Simulation summary

Within HSE06 hybrid DFT, Cl substituting for O (site 2 of 2) in NaFeO2 (Pc) (1 in 16) (remark: doubtful: the result may have an error that comes from the set-up or the analysis) is found to have a mean dopant–neighbour distance over the 2 closest atoms of 2.442 Å. Within r²SCAN+D3(BJ), a Re(Ta) center (site 3 of 3) in 4H(a)-tantalum(IV) selenide (on 1 of 12 sublattice sites) is found to have a lattice parameter a of 3.428 Å, a c-axis length of 25.68 Å, a mean dopant–neighbour distance over the 6 closest atoms of 2.535 Å and a change in cell volume per atom of -0.990 %. Within HISS, MgZrPdZn (F-43m) is found to have a calculated energy band gap of 0.00 eV. Al₄Co₅Nb (P4/mmm, #123) was studied in HSE06 hybrid DFT, where its near-Fermi-level density of states (DOS, window half-width ≈ 0.4 eV) equals 0.237 states/eV per atom. A Fe(Si) center in PtHfSi (Pnma, #62) (on 1 of 8 sublattice sites) was studied in N12-SX (remark: doubtful), where its total magnetic moment per cell equals 2 μB. Within rVV10, a neutral Ta interstitial in HfTaSSe3 (P3m1) (24-atom cell) is found to have a near-Fermi-level density of states (DOS, window half-width ≈ 0.4 eV) of 0.512 states/eV per atom. AlAu₂Y₃Mg₃ (P31m, #157) was studied in DFT-LDA, where its near-Fermi-level density of states (DOS, window half-width ≈ 0.4 eV) equals 0.630 states/eV per atom. A Zn(Ag) center in AgCo₃ (P-6m2, #187) (on 1 of 9 sublattice sites) was studied in r2SCAN meta-GGA (remark: doubtful: the cells may differ in a second way, such as a distortion that only some of them made, so their differences needn't come from the stated change), where its mean dopant–neighbour distance over the 12 closest atoms equals 2.643 Å. Within HSE12, the (110) surface plane of SnRh₂ (Pnma, #62) (6.7 Å thick film) is found to have a work function Φ of 4.34 eV. Within PBEsol+D3(BJ), the (11-20) surface of InAlPSb (P3m1) (4.2 Å film) is found to have a calculated minimum direct energy gap of 1.781 eV. The (001) surface of ThPo2Br2 (C2/m) (13.5 Å film) was studied in HSE06 hybrid DFT (remark: doubtful: the gap is so narrow that the bands may be crossed or inverted), where its calculated energy band gap equals 0.02 eV. A Lu(Y) center in ZnCo₃Y₂Ge₄ (C222, #21) (on 1 of 6 sublattice sites) was studied in AM05 (remark: doubtful), where its total magnetic moment per cell equals 1.928 μB. The (100) surface plane of Mn₂SrC₂ (I4/mmm, #139) (3.5 Å thick film) was studied in PBEsol+DMFT, where its calculated energy band gap equals 0.00 eV. Within r²SCAN+rVV10, a two-dimensional crystal of SnW₂Te₂S₂Se₂ (remark: doubtful: it includes the strain energy of another functional's geometry) is found to have an E_mix (reference: W₂SnS₄Se₂ and W₂SnTe₄Se₂ sheets of the same type) of -13.36 meV atom⁻¹. A V(Al)[0] center (site 5 of 5) in Al₅BN₃As₃ (P3m1, #156) (supercell of 48 atoms) was studied in HSE12s, where its near-Fermi-level density of states (DOS, window half-width ≈ 0.4 eV) equals 0.063 states/eV per atom. PdSr₂ (I4/mcm, #140) was studied in r²SCAN+SOC (remark: doubtful: it includes the strain energy of another functional's geometry), where its formation energy per atom equals -0.40 eV atom⁻¹. Within r2SCAN meta-GGA, a V(Mg)[0] center (7-fold site) in La₂Mg₆Si₃ (P31m, #157) (66-atom cell, chemical potentials of the pure elements) is found to have an E_form of 1.52 eV. The (11-20) surface plane of K₂RbI₃ (P-3m1, #164) (12.6 Å thick film) was studied in DFT (PBEsol), where its calculated minimum direct energy gap equals 3.463 eV. hafnium triselenide (HfSe₃) (P2₁/m, #11) was studied in HSE06 hybrid DFT, where its calculated largest spacing between adjacent energy levels near the Fermi level equals 0.989 eV and its calculated highest occupied to lowest unoccupied eigenvalue gap equals 0.989 eV. In experiments on HfSe3 (P21/m), the optical gap is 1.02 eV (ZrSe3 type, diffuse reflectance spectroscopy). Within r²SCAN+rVV10, ZnPd₂Y₃ (P-3m1, #164) is found to have an average volume per atom of 21.5 Å³/atom. A V(Ga)[0] center (site 3 of 4) in ordered GaTe₀.₂₅Se₀.₇₅ (Pmn2₁, #31) (32-atom cell, chemical potentials of the pure elements) was studied in DFT-LDA (remark: doubtful: it includes the strain energy of another functional's geometry), where its E_form equals 2.30 eV. Within r²SCAN+rVV10, Co₃Te₄ (R-3m, #166) is found to have a near-Fermi-level density of states (DOS, window half-width ≈ 0.4 eV) of 0.654 states/eV per atom, a spin polarisation near the Fermi level of -27.11 % and a highest spin magnetic moment among all atomic sites of 1.342 μB. Within N12-SX, a V(Cu)[0] center in CuCsC₂ (P4₂/mmc, #131) (supercell of 32 atoms) (remark: doubtful: differences from other cells or methods may come from unequal k-meshes, smearings or other settings) is found to have a highest spin magnetic moment among all atomic sites of 0.320 μB. Within r2SCAN meta-GGA, an Al(Zn) center in Ni₂ZnSe₄ (I4₁/amd, #141) (on 1 of 4 sublattice sites) is found to have a near-Fermi-level density of states (DOS, window half-width ≈ 0.4 eV) of 0.629 states/eV per atom.